With r²SCAN+SOC, we obtain for SrRh2Sn2 [P4/nmm, No. 129] (remark: doubtful: it includes the strain energy of another functional's geometry) a ΔHf of -0.68 eV/atom.
Calculations on a neutral calcium-site vacancy in a sheet of CaPS3 (simulation box of 40 atoms) with r²SCAN+D3(BJ)-ATM yield a cell spin magnetic moment of 2 μB and a maximum atom-resolved spin moment of 0.191 μB.
With DFT-r2SCAN, we obtain for a (10-10)-oriented surface of EuHgPb [P6_3mc, No. 186] (slab thickness = 12.9 Å) (remark: doubtful: the average over energy may be far from the value at the Fermi level itself, and can even change the other way) a mean density of states in a window of roughly ±0.2 eV centred on EF of 1.071 states/eV per atom and a degree of spin polarisation around EF of 79.69 %.
Calculations on the (010) surface of Ni5Ge [Cmmm] (15.5 Å film) with HISS (remark: doubtful: the cells may be in different spin or electronic states, so their differences needn't come from the stated change) yield a magnetic moment of 0.60 μB per atom.
With DFT-PBEsol, we obtain for an antimony atom occupying a sulfur lattice site (site 1 of 2) in SrGa2S4 (strontium gallium sulfide) [Cccm, No. 66] (substituted fraction x = 1/32) a cell spin magnetic moment of 1 μB and a maximum atom-resolved spin moment of 0.309 μB.
With DFT-PBEsol, we obtain for Co2CuAg4Al [P4mm, No. 99] a magnetic moment of 0.21 μB per atom.
With DFT-r2SCAN, we obtain for Zn substituting for In in H2InAsO5 [P-1] (1 in 4) a substitution energy of 2.89 eV.
With PBEsol+SOC, we obtain for GdInO3 [Pnma] (remark: doubtful) a maximum atom-resolved spin moment of 6.743 μB and a maximum on-site orbital magnetic moment (absolute value) of 0.018 μB.
Calculations on a (100)-oriented surface of BaMgAu2Zn [I-4m2, No. 119] (slab thickness = 4.3 Å) with DFT-PBEsol yield an electron work function of 2.93 eV.
With SevenNet-l3i5 (machine-learned potential), we obtain for InCu3O2 [Ibam, No. 72] (remark: doubtful: it relaxed to a cell whose proportions differ from the given one's by over 8%) a polycrystalline shear modulus in the Voigt-Reuss-Hill approximation of 10.36 GPa, a Young's modulus (Voigt–Reuss–Hill average) of 29.71 GPa and a Poisson's ratio νH in the Hill approximation of 0.434.
Calculations on a (11-20)-oriented surface of Ti4Ru [R-3m, No. 166] (slab thickness = 8.8 Å) with DFT-r2SCAN yield an electron work function of 4.30 eV.
With DFT-PBEsol, we obtain for CaCoNiGe2 [I-4m2, No. 119] a mean density of states in a window of roughly ±0.4 eV centred on EF of 0.650 states/eV per atom, a degree of spin polarisation around EF of 2.39 % and a maximum atom-resolved spin moment of 0.506 μB.
With DFT-HSE06, we obtain for SnBiSbTe4 [P2/m, No. 10] (remark: doubtful: it includes the strain energy of another functional's geometry) a ΔHf of -0.21 eV/atom.
With MS0, we obtain for Cu2VSeS3 [Cm, No. 8] (remark: doubtful: it includes the strain energy of another functional's geometry) a ΔE_mix vs. P-42m Cu2VS4 and P-42m Cu2VSe4 of -1.762 meV/atom.
Calculations on the (0001) surface of IrZn2Ge [P63/mmc] (12.3 Å film) with LDA+SOC yield an electron work function of 4.16 eV.
Calculations on a (001)-oriented surface of Ti5O2 [C2/c, No. 15] (slab thickness = 13.4 Å) with DFT-r2SCAN yield a mean density of states in a window of roughly ±0.2 eV centred on EF of 0.676 states/eV per atom.
With DFT-HSE06, we obtain for a (11-20)-oriented surface of Ga3AlPAs3 [P3m1, No. 156] (slab thickness = 7.9 Å) a calculated lowest direct band-gap energy E_dir of 2.431 eV.
Calculations on a neutral V vacancy in TaNb4VC3 [P1] (36-atom cell) with DFT-PBEsol yield a mean density of states in a window of roughly ±0.4 eV centred on EF of 0.534 states/eV per atom.
With EAM (force field), we obtain for Pd3Ni [P6_3/mmc, No. 194] a cell volume per atom of 14.1 Å^3/atom.
With DFT-r2SCAN, we obtain for a (100)-oriented surface of HfPt2 [I4/mmm, No. 139] (slab thickness = 8.6 Å) a surface energy σ of 2.25 J m-2.
Calculations on neutral hydrogen at an interstitial site in NaCl-type cerium monoxide (simulation box of 32 atoms) with DFT-r2SCAN yield a mean density of states in a window of roughly ±0.4 eV centred on EF of 1.837 states/eV per atom.
With SOGGA11, we obtain for Zr2PS2 [R-3m, No. 166] a mean density of states in a window of roughly ±0.4 eV centred on EF of 0.341 states/eV per atom.
With DFT-r2SCAN, we obtain for a (001)-oriented surface of PdAu2Sn2 [C2/c, No. 15] (slab thickness = 9.8 Å) an electron work function of 4.53 eV.
Calculations on Cr substituting for V in V2CdCl6 [C2/m] (1 in 6) with r²SCAN+rVV10 (remark: not the ground state) yield a cell spin magnetic moment of 19 μB and a maximum atom-resolved spin moment of 3.633 μB.